Computed values

MACE-MPA-0 (machine-learned potential) gives Y on the Yb site in Cu₄PdYb (space group #216) (substituted fraction x = 1/4) a ΔE_sub of -0.03 eV.